Simulation summary

Calculations on an In atom (bonded to 5 O; 3.33 Å from the defect) at an O vacancy (charge 0; the missing O was bonded to 2 In and 1 Ga; nearest metals Ga at 1.6 Å, In at 1.8 Å, In at 2.5 Å, In at 3.3 Å and In at 3.5 Å) in amorphous indium gallium zinc oxide with an atomic ratio of In:Ga:Zn = 4:1:1 with LAK on r2SCAN geometries (remark: such values missed their lab check, which had only other elements; a learned potential made the glass) yield a ¹¹⁵In NQCC (C_Q) of -239 MHz.

With HSE06 ΔSCF on r2SCAN+rVV10 geometries, we obtain for a C atom (bonded to H, N and C; one of 2 alike) of intact adsorbed pyrrole on clean anatase-TiO2(101) slab (adsorbed at a surface density of 0.86 × 10¹⁴ per cm²) (remark: not checked against measurements) a core-level C 1s binding-energy shift (relative to C bonded to H, N and C in gaseous pyrrole) of -0.35 eV.

Calculations on manganese replacing indium (MnIn) in zincblende indium phosphide (F-43m) (spin state with total moment 4 μB for defect charge 0 and 5 μB for defect charge -1) with DD-r2SCAN (remark: depends on the cell's size) yield a configuration-coordinate difference ΔQ between the q = 0 and q = -1 equilibrium geometries of 1.26 amu^½ Å and a largest atomic displacement between the 0 and -1 charge states of 0.04 angstrom.

With r2SCAN, we obtain for an O atom (bonded to 2 In and 1 Ga; 2.35 Å from the defect) at an O vacancy (charge 0; the missing O was bonded to 2 In, 1 Ga and 1 Zn; nearest metals Zn at 1.6 Å, Ga at 1.7 Å, In at 2.4 Å, In at 2.6 Å and In at 3.5 Å) in amorphous In-Ga-Zn oxide (In:Ga:Zn = 2:3:1) (remark: not checked against measurements; a learned potential made the glass; with the core hole its sign may differ) an initial-state O 1s core-level binding energy shift relative to the O average in the defect-free film of 0.19 eV and an initial-state oxygen 1s core-electron binding energy minus that of the same atom without the defect of 0.20 eV.